First-principles data

crystal & space group & system & theory & result \\
\hline
SrSc4Pt5 & P4/mmm & - & r2SCAN meta-GGA & density 10.90 g/cc; energy relative to competing phases 13 meV atom⁻¹; cohesive energy 5.85 eV/atom; Fermi-level density of states 0.48 per eV per atom \\
Sc$_6$RuTe$_2$ & Amm2 & NM calculation & r2SCAN meta-GGA & density 5.21 g/cc; cohesive energy 4.68 eV/atom; Fermi-level density of states 0.946 per eV per atom \\
Mg$_5$Hf$_3$ & P$\bar{6}$m2 & - & r2SCAN meta-GGA & density 6.09 g/cc; energy relative to competing phases 26 meV atom⁻¹; cohesive energy 3.46 eV/atom; Fermi-level density of states 0.47 per eV per atom \\
NaAg$_{23}$S$_8$F$_8$ & P1 & - & r2SCAN meta-GGA & density 6.82 g/cc; energy relative to competing phases 16 meV atom⁻¹; cohesive energy 3.07 eV/atom \\
Ni$_{16}$Sn$_{15}$PO$_{48}$ & R3 & - & r2SCAN+U & density 6.59 g/cc; energy relative to competing phases 96 meV atom⁻¹; Fermi-level density of states 0.03 per eV per atom \\
Li5Mn2Fe3O10 & P-1 & - & r2SCAN+U & density 4.27 g/cc; energy relative to competing phases 40 meV atom⁻¹ \\
Cs2LiVO4 & Cmc21 & - & r2SCAN meta-GGA & density 4.25 g/cc; energy relative to competing phases -28 meV atom⁻¹; cohesive energy 4.82 eV/atom \\
Sr2(O2)F2 & C2/m & - & r2SCAN meta-GGA & density 4.38 g/cc; energy relative to competing phases 22 meV atom⁻¹; cohesive energy 4.98 eV/atom \\
Rb$_2$NaSbSe$_4$ & I$\bar{4}$2m & - & r2SCAN+rVV10 & density 4.19 g/cc; energy relative to competing phases -9 meV atom⁻¹; cohesive energy 3.04 eV/atom \\
D019 Fe$_3$Ga & - & - & DFT (PBEsol) & density 8.53 g/cc; energy relative to competing phases -15 meV atom⁻¹; Fermi-level density of states 0.73 per eV per atom \\
Sc$_2$SnSe$_4$ & Fd$\bar{3}$m & - & r2SCAN+rVV10 & density 4.56 g/cc; energy relative to competing phases 102 meV atom⁻¹; cohesive energy 4.67 eV/atom \\
Sc$_3$Te$_2$Se & C2/m & - & r2SCAN meta-GGA & density 5.46 g/cc; energy relative to competing phases 63 meV atom⁻¹; cohesive energy 4.64 eV/atom; Fermi-level density of states 0.40 per eV per atom \\